DFT-r2SCAN run on amorphous oxide with a metal composition of In:Ga:Zn = 3:2:1, O atom (bonded to 3 In and 1 Zn; 3.18 Å from the defect) at an O vacancy holding two H (charge 0; as two H on metals; the missing O was bonded to 1 In, 1 Ga and 1 Zn; nearest metals Ga at 1.8 Å, Zn at 1.9 Å, In at 2.2 Å, Ga at 3.2 Å and Ga at 3.5 Å) (remark: such values missed their lab check; a learned potential made the glass) finished: NQCC C_Q for ¹⁷O = 2.21 MHz, EFG tensor asymmetry = 0.86
DFT-r2SCAN run on indium gallium oxide (amorphous, 1 In per 5 Ga), O atom (bonded to 3 Ga; 3.76 Å from the defect) at interstitial H (charge -1; as H on metal; nearest metals Ga at 1.5 Å, In at 2.5 Å, Ga at 2.8 Å, Ga at 2.9 Å and Ga at 3.2 Å) (remark: such values missed their lab check; a learned potential made the glass; usually not the lowest form at this charge) finished: NQCC C_Q for ¹⁷O = 3.46 MHz, EFG tensor asymmetry = 0.77
HSE06 on r2SCAN geometries run on amorphous In-Zn oxide (In:Zn = 1:5), O atom (bonded to 1 In and 3 Zn; 3.11 Å from the defect) at an O vacancy holding one H (charge +1; as H on metal; the missing O was bonded to 4 Zn; nearest metals Zn at 1.9 Å, Zn at 1.9 Å, Zn at 2.1 Å, Zn at 2.6 Å and Zn at 3.2 Å) (remark: such values missed their lab check; a learned potential made the glass; the sign means little, as η is near 1) finished: NQCC C_Q for ¹⁷O = 2.07 MHz
LAK on r2SCAN geometries run on indium zinc oxide (amorphous, 5 In per 1 Zn), O atom (bonded to 3 In and 1 Zn; 2.81 Å from the defect) (the higher in coupling of 2 such) at an O vacancy with one H 4.1 Å away (charge +1; as H on metal; the missing O was bonded to 4 In; the metals nearest to the vacant site are In at 2.2 Å, In at 2.3 Å, In at 2.5 Å, In at 2.7 Å and Zn at 2.9 Å) (remark: such values missed their lab check; a learned potential made the glass; the sign means little, as η is near 1) finished: NQCC C_Q for ¹⁷O = -1.44 MHz
HSE06 on r2SCAN geometries run on amorphous Ga-Zn oxide (Ga:Zn = 2:1), O atom (bonded to 2 Ga and 1 Zn at 1.83 to 1.94 Å) (the higher in coupling of 2 such), defect-free, quenched sample 3 (remark: such values missed their lab check; a learned potential made the glass) finished: NQCC C_Q for ¹⁷O = 6.25 MHz
LAK on r2SCAN geometries run on amorphous oxide with a metal composition of In:Ga:Zn = 5:1:6, O atom (bonded to 2 In and 1 Ga; 3.50 Å from the defect) at interstitial H (charge +1; as a hydroxyl; nearest metals Ga at 2.6 Å, In at 2.7 Å, In at 2.8 Å, In at 2.9 Å and Zn at 3.3 Å) (remark: such values missed their lab check; a learned potential made the glass) finished: NQCC C_Q for ¹⁷O = 3.61 MHz
HSE06 on r2SCAN geometries run on amorphous oxide with a metal composition of In:Ga:Zn = 1:3:2, O atom (bonded to 3 Ga; 3.04 Å from the defect) at an O vacancy (charge 0; the missing O was bonded to 2 Ga and 1 Zn; nearest metals Ga at 1.5 Å, Ga at 1.5 Å, Zn at 2.0 Å, Ga at 2.9 Å and Zn at 3.5 Å) (remark: such values missed their lab check; a learned potential made the glass) finished: NQCC C_Q for ¹⁷O = 6.13 MHz
HSE06 on r2SCAN geometries run on indium zinc oxide (amorphous, 2 In per 1 Zn), O atom (bonded to 4 In; 2.75 Å from the defect) at interstitial H (charge -1; as H on metal; nearest metals In at 1.9 Å, In at 2.0 Å, In at 2.2 Å, In at 3.0 Å and Zn at 3.3 Å) (remark: such values missed their lab check; a learned potential made the glass; usually not the lowest form at this charge; includes a lasting rearrangement of the glass) finished: NQCC C_Q for ¹⁷O = 1.92 MHz
LAK on r2SCAN geometries run on amorphous oxide with a metal composition of In:Ga:Zn = 3:1:1, O atom (bonded to 2 In and 2 Zn; 3.16 Å from the defect) at interstitial H (charge -1; as H on metal; nearest metals Zn at 1.6 Å, In at 2.3 Å, In at 2.6 Å, Zn at 3.7 Å and Ga at 3.7 Å) (remark: such values missed their lab check; a learned potential made the glass; usually not the lowest form at this charge; includes a lasting rearrangement of the glass) finished: NQCC C_Q for ¹⁷O = 2.34 MHz
HSE06 on r2SCAN geometries run on amorphous oxide with a metal composition of In:Ga:Zn = 1:4:1, O atom (bonded to 3 Ga; 2.46 Å from the defect) at an O vacancy holding one H (charge -1; as H on metal; the missing O was bonded to 1 In and 3 Ga; nearest metals Ga at 1.8 Å, Ga at 2.0 Å, In at 2.5 Å, Ga at 2.5 Å and Ga at 3.1 Å) (remark: such values missed their lab check; a learned potential made the glass; metals trap two of the electrons, and in HSE06 such forms are almost never as stable as charge +1) finished: NQCC C_Q for ¹⁷O = 4.91 MHz
LAK on r2SCAN geometries run on amorphous phase of InGaZnO4 (270 K/ps quench), O atom (bonded to 3 In and 1 Ga; 2.93 Å from the defect) at an O vacancy with one H 4.0 Å away (charge -1; as H on metal; the missing O was bonded to 2 In and 1 Ga; the metals nearest to the vacant site are Zn at 1.7 Å, In at 2.0 Å, In at 2.5 Å, Zn at 3.0 Å and Ga at 3.5 Å) (remark: such values missed their lab check; a learned potential made the glass; it may ionize in a larger cell; metals trap two of the electrons, and in HSE06 such forms are almost never as stable as charge +1) finished: NQCC C_Q for ¹⁷O = -1.50 MHz
HSE06 on r2SCAN geometries run on indium gallium oxide (amorphous, 1 In per 1 Ga), O atom (bonded to 1 In and 2 Ga; to 2 In and 2 Ga without the defect; 1.93 Å from the defect) at an O vacancy (charge +2; the missing O was bonded to 3 In and 1 Ga; nearest metals In at 2.4 Å, In at 2.4 Å, Ga at 2.5 Å, In at 2.6 Å and Ga at 3.1 Å) (remark: such values missed their lab check; a learned potential made the glass; includes a lasting rearrangement of the glass) finished: NQCC C_Q for ¹⁷O = 4.82 MHz